Computed values

According to r2SCAN, ZnCoSc2 (Cmcm) has a real part of the dielectric function at 633 nm of 5.6 and an Im(ε) at 633 nm of 13.
According to r2SCAN, Hf3Si (Pm-3m) has a real part of the dielectric function at 633 nm of -2.8 and an Im(ε) at 633 nm of 27.
According to r2SCAN, RhNi6Cr (P-6m2) has a real part of the dielectric function at 633 nm of -12 and an Im(ε) at 633 nm of 27.
According to r2SCAN, AgPdCaSr (F-43m) has a real part of the dielectric function at 633 nm of -11 and an Im(ε) at 633 nm of 11.
According to r²SCAN+rVV10, Y4GaI5 (C2/m) has a real part of the dielectric function at 633 nm of 4.2 and an Im(ε) at 633 nm of 6.3.
According to r2SCAN, Ga9In2Ag (P4/mmm) has a real part of the dielectric function at 633 nm of -44 and an Im(ε) at 633 nm of 23.
At the r²SCAN+rVV10 level, rock-salt ScSb shows a real part of the dielectric function at 633 nm of 7.9 and an Im(ε) at 633 nm of 16.
At the r2SCAN level, InCd2Pd3 (Cmmm) shows a real part of the dielectric function at 633 nm of -7.3 and an Im(ε) at 633 nm of 4.5.
According to r2SCAN, Al6YLa (R3m) has a real part of the dielectric function at 633 nm of -2.2 and an Im(ε) at 633 nm of 31.
According to r2SCAN, SnAuSm (P63mc) has a real part of the dielectric function at 633 nm of 16 and an Im(ε) at 633 nm of 33.
At the r2SCAN level, CaNiIrGe2 (I-4m2) shows a real part of the dielectric function at 633 nm of -2.6 and an Im(ε) at 633 nm of 12.
According to r2SCAN, LaZr2Rh2 (I4/mmm) has a real part of the dielectric function at 633 nm of 0.43 and an Im(ε) at 633 nm of 22.
At the r2SCAN level, La2YScS4 (P2/m) shows a real part of the dielectric function at 633 nm of -4.1 and an Im(ε) at 633 nm of 2.2.
At the r2SCAN level, Sn2Ni3Sr (C2/m) shows a real part of the dielectric function at 633 nm of -3.0 and an Im(ε) at 633 nm of 9.5.
At the r2SCAN level, Ti4PN2S (P-6m2) shows a real part of the dielectric function at 633 nm of -3.2 and an Im(ε) at 633 nm of 19.
At the r2SCAN level, TaPbSe2 (P-6m2) shows a real part of the dielectric function at 633 nm of 2.6 and an Im(ε) at 633 nm of 9.3.